{"compound": "hexagonal La2O3", "space_group": "P-3m1", "system": "N on O's site next to Zr on La's site, charge +3, at a 4-fold site of O, C1 symmetry", "method": "PBEsol at r²SCAN's lattice", "bond length N-O (at the defect) [Å]": 1.356}
{"compound": "O dangling bond (backed by one Si) with Cl in place of the O near the interface of SiO2 on Si0.75Ge0.25(110) strained to Si", "system": "in the amorphous SiO2, 5.8 Å away from interface 1", "method": "r²SCAN", "remark": "one site in one model; shallow levels aren't counted", "stable charge across the gap of Si0.75Ge0.25 [e]": 0.00}
{"compound": "decomposition of surface-bound NH2NH to surface-bound NHNH and hydrogen adatom on Rh(100)", "method": "optB88-vdW//rev-vdW-DF2", "remark": "the same calculation in rev-vdW-DF2 missed its lab check", "activation barrier from the adsorbed reactant [eV]": 0.68}
{"compound": "the gas-phase silylation Rh(acac)(cod) + SiH2Cl2 → Rh(SiHCl2)(cod) + Hacac", "system": "Hacac: acetylacetone (enol), acac: acetylacetonate, cod: 1,5-cyclooctadiene", "method": "PW6B95-D3(BJ)//ωB97X-D3(BJ)", "remark": "not checked against measurements", "transition-state enthalpy at 298 K (relative to the separated reactants, singlet path, step 1 of 2) [kJ/mol]": 8.0}